Computed values

We ran PBEsol on YAuSe2 (C2/m) and found that its directional harmonic mean hole mass ⟨1/mh*⟩⁻¹ is 0.387 m0, its VRH shear modulus G is 7.06 GPa, its Young's modulus (Voigt–Reuss–Hill average) is 20.24 GPa, its polycrystalline Poisson's ratio ν (Hill average) is 0.432 and its polycrystalline longitudinal elastic wave velocity vl is 3.084 km s⁻¹. We ran r2SCAN on KGaGe (P6_3/mmc) and found that its directional harmonic mean hole mass ⟨1/mh*⟩⁻¹ is 0.072 m0. We ran r2SCAN on Ag4Zn2Si2Se3S5 (P1) and found that its directional harmonic mean hole mass ⟨1/mh*⟩⁻¹ is 0.768 m0, its highest Gamma-point phonon wavenumber of the calculated cell is 511.2 cm^-1 and its ΔE_mix vs. Pmn21 Ag2ZnSiS4 and Pmn21 Ag2ZnSiSe4 is -0.243 meV per atom. We ran LDA on MgZn4Te2Se3 (P1) and found that its directional harmonic mean hole mass ⟨1/mh*⟩⁻¹ is 0.247 m0. We ran HSEsol+SOC on CsAgO2 (C2/c) (remark: doubtful) and found that its directional harmonic mean hole mass ⟨1/mh*⟩⁻¹ is 2.933 m0. We ran vdW-DF2 on rock salt cesium fluoride (Fm-3m) and found that its directional harmonic mean hole mass ⟨1/mh*⟩⁻¹ is 2.117 m0. We ran PBEsol on KRbAl2Te4 (P2/m) and found that its directional harmonic mean hole mass ⟨1/mh*⟩⁻¹ is 0.916 m0. We ran PBEsol on ordered BaSe0.75Te0.25 (Pmmm) and found that its directional harmonic mean hole mass ⟨1/mh*⟩⁻¹ is 0.438 m0, its VRH shear modulus G is 21.31 GPa, its Young's modulus (Voigt–Reuss–Hill average) is 53.80 GPa, its polycrystalline Poisson's ratio ν (Hill average) is 0.262, its polycrystalline longitudinal elastic wave velocity vl is 3.583 km s⁻¹ and its transverse sound velocity vt of the polycrystalline aggregate is 2.034 km s⁻¹.